Calculated properties

According to r2SCAN+U+rVV10, FeHfCl6 (C2/c, monoclinic) has a net spin moment of 0.00 μB per atom.
According to r2SCAN + spin-orbit coupling, electrons in ZnGaAlO4 (Imma, orthorhombic) has a S (600 K, doping 1e+18 cm⁻³) of -435 μV K⁻¹, a S (600 K, doping 1e+19 cm⁻³) of -242 μV K⁻¹ and a S (600 K, doping 1e+20 cm⁻³) of -87 μV K⁻¹.
At the HSE06 + spin-orbit coupling level, electrons in K3AlO3 (C2/m, monoclinic) shows a S (600 K, doping 1e+18 cm⁻³) of -482 μV K⁻¹, a S (600 K, doping 1e+19 cm⁻³) of -286 μV K⁻¹ and a S (600 K, doping 1e+20 cm⁻³) of -115 μV K⁻¹.
At the r2SCAN + spin-orbit coupling level, electrons in cubic BaTiO3 shows a S (600 K, doping 1e+18 cm⁻³) of -717 μV K⁻¹, a S (600 K, doping 1e+19 cm⁻³) of -519 μV K⁻¹, a S (600 K, doping 1e+20 cm⁻³) of -323 μV K⁻¹ and a S (600 K, doping 1e+21 cm⁻³) of -142 μV K⁻¹.
At the r2SCAN + spin-orbit coupling level, electrons in SbS (P-3m1, trigonal) (remark: The undoped crystal's own electrons and holes change the coefficient by 10 μV/K or more up to 10¹⁹ per cm³ at 300 K, up to 10²⁰ at 600 K and up to 10²⁰ at 900 K, and the second set's often at heavier doping and lower temperature too. Those values hang on the gap, and on giving electrons and holes the same relaxation time. r2SCAN usually makes a gap too narrow. HSE06 gives these bands a gap of 0.05 eV) shows a S (900 K, doping 1e+18 cm⁻³) of -24 μV K⁻¹, a S (900 K, doping 1e+19 cm⁻³) of -26 μV K⁻¹, a S (900 K, doping 1e+20 cm⁻³) of -43 μV K⁻¹ and a S (900 K, doping 1e+21 cm⁻³) of -92 μV K⁻¹.
According to r2SCAN, NaCaAsO4 (Pnma, orthorhombic) (temp. 600 K) has a lattice thermal conductivity along the a axis of 1.8 W/(m K), a κL,b of 2.2 W/(m K) and a phonon thermal conductivity parallel to c of 2.0 W/(m K).
According to r2SCAN+U, Ca2FeNbO6 (P21/c) (at 300 K) has an a-axis κph within one 100 nm crystallite of 4.0 W/(m K), a κL ∥ b (within one 100 nm grain) of 3.7 W/(m K) and an intragranular κ_lat along the c axis (grain size 100 nm) of 4.0 W/(m K).
According to r2SCAN, avogadrite (KBF4) (Pnma) has a strongest infrared line wavenumber of 1018 cm-1, a band strength A of the most intense IR absorption of 609 km/mol, a total intensity of the IR-active modes of 2009 km/mol and a highest longitudinal-optic (LO) polar mode frequency of 1180 cm-1.
At the r2SCAN+U level, Mn2CrV3(PO4)6 (P1, triclinic) shows a Mn root mean square displacement (1D RMSD) at 298 K of 0.098 angstrom, a Cr root mean square displacement (1D RMSD) at 298 K of 0.063 angstrom, a V root mean square displacement (1D RMSD) at 298 K of 0.066 angstrom, a P root mean square displacement (1D RMSD) at 298 K of 0.064 angstrom and an O root mean square displacement (1D RMSD) at 298 K of 0.095 angstrom.
At the r2SCAN+rVV10 level, WMoTe3Se (P-6m2, hexagonal) (temp. 600 K) shows a third-order force as a percentage of the second-order force for classical thermal displacements of 19, a percentage share of four-phonon interactions in the scattering of heat-conducting phonons of 5 and a percentage of κ_lat carried by phonon coherences of 1.
At the r2SCAN level, K2CdO2 (Pbcn, orthorhombic) shows a static k value of 9.9.
At the HSE06 level, Na3MoO4F (Pnma, orthorhombic) shows an electronic contribution to the dielectric constant of 2.36, an index of refraction of 1.54, a n_max − n_min of 0.011, a below-gap reflectance of 0.045 and an electronic polarizability αe of 9.90 Å³ per formula unit.
According to r2SCAN+U, tavorite-type LiCo(SO4)F has a frequency of the highest phonon mode of 1237 cm-1, a frequency of the uppermost LO branch as q → 0 of 1237 cm-1, an arithmetic mean of the phonon frequencies of 453 cm-1, a first-moment Debye temperature of 870 K, a largest gap in the vibrational density of states (VDOS) of 333 cm-1 and an E_ZPE of 84.3 meV/atom.
According to r2SCAN + spin-orbit coupling, holes in melilite-type La2Be2GeO7 has a S (600 K, doping 1e+18 cm⁻³) of 700 μV K⁻¹, a S (600 K, doping 1e+19 cm⁻³) of 502 μV K⁻¹, a S (600 K, doping 1e+20 cm⁻³) of 306 μV K⁻¹ and a S (600 K, doping 1e+21 cm⁻³) of 124 μV K⁻¹.
At the r2SCAN level, Sc4GeTe3 (Cmmm) shows a Sc root mean square displacement (1D RMSD) at 298 K of 0.099 angstrom, a Ge root mean square displacement (1D RMSD) at 298 K of 0.086 angstrom and a Te root mean square displacement (1D RMSD) at 298 K of 0.088 angstrom.
According to r2SCAN, YScIn2O6 (R3) has a max. thickness-shear k² of 0.5 %, a largest effective transverse piezoelectric coefficient of a clamped film of 0.42 C/m2 and an energy-harvesting figure of merit FOM_max of 1.4 GPa.
According to r2SCAN, Zr4C3O (Cmmm) has a temperature coefficient of resistivity at 300 K of 0.47 % per K, an electrical resistivity at 77 K of 1.1 μΩ-cm, a 300 K resistivity of a 8 nm line along the most conductive of the three axes of 25 μΩ-cm, a current-weighted electron mean free path at 300 K of 9.3 nm, a Drude relaxation time at 300 K of 12 fs and an electronic contribution to the thermal conductivity at 300 K (Wiedemann–Franz law) of 42 W/(m K).
At the r2SCAN level, Ge3O4 (P42/mbc, tetragonal) shows a highest longitudinal-optic (LO) polar mode frequency of 680 cm-1.
At the r2SCAN level, RhSnSbO6 (P42nm, tetragonal) shows a max. thickness-shear k² of 0.0 %, a largest effective transverse piezoelectric coefficient of a clamped film of 0.07 C/m2 and an energy-harvesting figure of merit FOM_max of 0.06 GPa.
According to r2SCAN, BaCu2V2O8 (I-42d, tetragonal) (temp. 300 K) has a lattice thermal conductivity along the a axis of 1.3 W/(m K), a κL,b of 1.3 W/(m K) and a phonon thermal conductivity parallel to c of 2.7 W/(m K).
According to r2SCAN, Bi2In4S9 (P-3c1, trigonal) has a phonon free energy Fph(50 K) of 31 meV/atom, a phonon free energy Fph(100 K) of 26 meV/atom, a phonon free energy Fph(200 K) of 5 meV/atom, a phonon free energy Fph(298 K) of -26 meV/atom, a phonon free energy Fph(600 K) of -165 meV/atom and a phonon free energy Fph(1000 K) of -409 meV/atom.
According to r2SCAN, arsenopyrite (FeAsS) (temp. 600 K) has a 50% thermal conductivity accumulation frequency of 107 cm-1 and a 90% thermal conductivity accumulation frequency of 199 cm-1.
According to r2SCAN + spin-orbit coupling, holes in USb2O6 (C2/m) (remark: The undoped crystal's own electrons and holes change the coefficient by 10 μV/K or more up to 10¹⁸ per cm³ at 900 K, and the second set's often at heavier doping and lower temperature too. Those values hang on the gap, and on giving electrons and holes the same relaxation time. r2SCAN usually makes a gap too narrow. HSE06 gives these bands a gap of 2.43 eV) has a S (300 K, doping 1e+18 cm⁻³) of 502 μV K⁻¹, a S (300 K, doping 1e+19 cm⁻³) of 306 μV K⁻¹, a S (300 K, doping 1e+20 cm⁻³) of 131 μV K⁻¹ and a S (300 K, doping 1e+21 cm⁻³) of 36 μV K⁻¹.
According to r2SCAN + spin-orbit coupling, holes in layered antiperovskite Na4OI2 (remark: The holes are so heavy that they may hop rather than move in bands, which the calculation assumes) has a S (900 K, doping 1e+18 cm⁻³) of 873 μV K⁻¹, a S (900 K, doping 1e+19 cm⁻³) of 675 μV K⁻¹, a S (900 K, doping 1e+20 cm⁻³) of 477 μV K⁻¹ and a S (900 K, doping 1e+21 cm⁻³) of 279 μV K⁻¹.